DFT results

Compound	Symmetry	Case	Functional	Remark	Heat of formation [eV atom⁻¹]
WTaSeTe3	P3m1	-	vdW-DF	doubtful: it includes the strain energy of another functional's geometry	-0.05
HfTi2N3	P2/m	-	PBE+SOC	-	-1.67
HfNbN2	P-6m2	-	PET-OMAD-S (machine-learned potential)	-	-1.61
RhCu2	P-3m1	-	vdW-DF-cx	-	0.05
NaAuCo2O3	P212121	-	PBE+U	-	-1.07
Ru2Co5Ni	P4/mmm	-	PET-OMat-S (machine-learned potential)	-	0.13
Sc3InS3Se3	R3m	-	DFT-LDA	-	-1.57
LiAuS2	P1	-	DFT (PBEsol)	doubtful: it includes the strain energy of another functional's geometry	-0.41
ScCuSTe	Pmm2	-	DFT-LDA	doubtful: it includes the strain energy of another functional's geometry	-1.02
KLaTi2O6	P4/mmm	-	DFT (PBE)	doubtful	-3.04
BaMnPbAs	Imm2	-	vdW-DF-cx	doubtful: it includes the strain energy of another functional's geometry	-0.37
Cs2TeCl3I3	R3m	-	PET-OMat-S (machine-learned potential)	-	-1.22
ordered W0.25Mo0.75N	P3m1	P3m1 ordered phase, 12% dissimilar pairs	MACE-MPA-0 (machine-learned potential)	-	-0.37
AlB3As4	C2/m	-	PBE+D3(BJ)	-	0.23
YAlGa2N4	Cm	-	DFT (PBE)	-	-0.60
HfZrO4	I41/a	-	SevenNet-l3i5+D3(BJ) (machine-learned potential)	-	-3.48